DFT results

BaCaRh$_{6}$Ge$_{4}$ in P6/mmm, no. 191 by PET-OMAD-S (machine-learned potential) (remark: doubtful: the cell and its end members may not have kept one structure) => ΔH$_{mix}$ relative to BaRh$_{3}$Ge$_{2}$ (P6/mmm) and CaRh$_{3}$Ge$_{2}$ (P6/mmm) 8.310 meV per atom